Computed values

Calculations on the (101) surface of GaMg<sub>4</sub>Ba<sub>5</sub> (space group No. 123) (thickness t = 8.1 Å) with HSE (remark: doubtful: it includes the strain energy of another functional's geometry) yield a surface energy σ of 0.44 J/m².
With OFR2, we obtain for ordered Ti<sub>2</sub>Si<sub>0.5</sub>Ge<sub>0.5</sub>WC<sub>4</sub> (space group No. 8) (remark: doubtful: it includes the strain energy of another functional's geometry) a ΔH<sub>f</sub> of -0.02 eV atom⁻¹.
With WC, we obtain for the (010) surface of SnGaAu<sub>3</sub> (space group No. 11) (thickness t = 4.2 Å) a N(E) within ~0.2 eV of E<sub>F</sub> of 0.361 states/eV per atom.
With WC, we obtain for KFeFCl2 (space group P4/mmm) a largest on-site spin moment of 3.475 Bohr magnetons.
Calculations on the (0001) surface of Pb<sub>3</sub>Ba (space group No. 166) (thickness t = 22.6 Å) with r2SCAN+rVV10 yield a N(E) within ~0.2 eV of E<sub>F</sub> of 0.455 states/eV per atom.
Calculations on a neutral Mo-on-Pd antisite in MoPd4 (space group I4/m) (30-atom cell) with GGA-PBEsol yield a N(E) within ~0.4 eV of E<sub>F</sub> of 0.815 states/eV per atom.
With r2SCAN+rVV10, we obtain for Sn<sub>3</sub>RuLa (space group No. 107) a N(E) within ~0.4 eV of E<sub>F</sub> of 0.412 states/eV per atom.
Calculations on Ag<sub>3</sub>CuP<sub>4</sub>Se<sub>4</sub> (space group No. 6) with PET-OMat-S (machine-learned potential) yield a volume per atom of 22.5 Å3/atom.
Calculations on the (11-20) surface of ZrScN<sub>2</sub> (space group No. 166) (thickness t = 4.8 Å) with GGA-PBEsol yield an E<sub>vac</sub> − E<sub>F</sub> of 2.63 eV.
With DFT-LDA, we obtain for AlNi<sub>2</sub>TaGe<sub>2</sub> (space group No. 107) (remark: doubtful: it includes the strain energy of another functional's geometry) an excess enthalpy over a mechanical mixture of P4/mmm TaNi<sub>2</sub>Al<sub>3</sub> and P4/mmm TaNi<sub>2</sub>Ge<sub>3</sub> of -22.81 meV/atom.
Calculations on AgCs<sub>2</sub>Cl<sub>7</sub> (space group No. 139) with r2SCAN+D4 yield an electron band mass of 0.51 m₀.
With PBEsol+D3(BJ), we obtain for the (10-10) surface of BiKS<sub>2</sub> (space group No. 164) (thickness t = 10.5 Å) a VBM depth below vacuum of 4.83 eV.
Calculations on neutral antisite niobium on the aluminum sublattice (NbAl) (next to 6 Al and 8 Ru) in Al<sub>5</sub>Ru<sub>7</sub>Nb<sub>2</sub> (space group No. 10) (28-atom supercell, referenced to the pure elements) with MACE-MPA-0 (machine-learned potential) yield an energy of formation of 0.44 eV.
With r²SCAN, we obtain for Zn<sub>6</sub>AuAgIr (space group No. 8) a N(E) within ~0.4 eV of E<sub>F</sub> of 0.248 states/eV per atom and an excess enthalpy over a mechanical mixture of C2/m IrAu<sub>2</sub>Zn<sub>6</sub> and C2/m IrAg<sub>2</sub>Zn<sub>6</sub> of -6.120 meV/atom.
Calculations on Al<sub>4</sub>CuAgPtNi (space group No. 25) with GGA-PBEsol yield a N(E) within ~0.4 eV of E<sub>F</sub> of 0.307 states/eV per atom and an excess enthalpy over a mechanical mixture of Pmm2 Pt<sub>2</sub>AgCuAl<sub>4</sub> and Pmm2 Ni<sub>2</sub>AgCuAl<sub>4</sub> of 11.79 meV/atom.
Calculations on the (0001) surface of Ba3IrC3N3 (space group P63/m) (11.4 Å film) with HSE (remark: doubtful: it includes the strain energy of another functional's geometry) yield a surface energy σ of 0.55 J/m².